Calculated properties

1. Hf2Ti2CN3 [P3m1]: HSE06 volume 10.7 Å³/atom
2. Ga$_2$AlN$_3$ [Imm2], +2% isotropic strain within the (001) plane: PET-OMAD-S (machine-learned potential) volume 11.3 Å³/atom
3. YCuO$_3$ [R$\bar{3}$c]: r2SCAN calculated band gap E$_g$ 0.00 eV
4. K$_2$MgH$_3$F [Immm], -1% isotropic strain within the (001) plane: LDA strain energy 0.975 meV per atom, mean in-plane normal stress in the tension-positive convention -0.896 GPa
5. CuHg2GaS4 [I-42m]: MS1 formation energy -0.32 eV atom⁻¹
6. NbAgCu$_4$ [F$\bar{4}$3m]: HSEsol lowest ω$_{opt}$(Γ) (< 0 if imaginary) 98.74 cm^-1
7. Sr2Y2LiAgSe6 [Amm2]: MACE-MPA-0 (machine-learned potential) (remark: without LO-TO splitting) maximum zone-center phonon frequency (no LO-TO splitting) 376 cm^-1
8. GeSi6C [P3m1], on the lattice of SnSi6C: PBEsol DOS near E$_F$ (about ±0.2 eV) 0.108 states/eV per atom
9. Ti$_3$Te$_4$ [R$\bar{3}$m]: optB86b-vdW net spin moment 0.46 μB/atom
10. Cu3AlS4 [I-42m], +2.25% uniaxial strain along [001], other dimensions held: PBEsol DOS near E$_F$ (about ±0.2 eV) 0.675 states/eV per atom, strain energy 3.221 meV per atom, tension-positive uniaxial stress 2.609 GPa
11. LiNbRhGa [F$\bar{4}$3m]: PBEsol directionally averaged hole effective mass (harmonic mean) 0.247 m_0, Hill shear modulus 82.39 GPa, modulus of elasticity (Hill average) 212.4 GPa, C11 229.2 GPa, C12 137.1 GPa
12. MoAl [P4/nmm]: HSE06 DOS near E$_F$ (about ±0.2 eV) 0.340 states/eV per atom, mean Fermi velocity ⟨v$_F$⟩ 6.323 10⁵ m/s
13. La$_3$LuO$_6$ [P3m1], +1.2% uniaxial deformation along [0001]: r2SCAN ε$_s$ 24.8
14. MgHfNiZn [F$\bar{4}$3m], at the lattice parameters of MgHfPtZn: LDA (remark: without LO-TO splitting) maximum zone-center phonon frequency (no LO-TO splitting) 257 cm^-1
15. TaAl [Cmcm]: r2SCAN (remark: without LO-TO splitting) maximum zone-center phonon frequency (no LO-TO splitting) 410 cm^-1
16. GaAl$_2$P$_2$Sb [I$\bar{4}$m2], 1 GPa: PBEsol volume 22.6 Å³/atom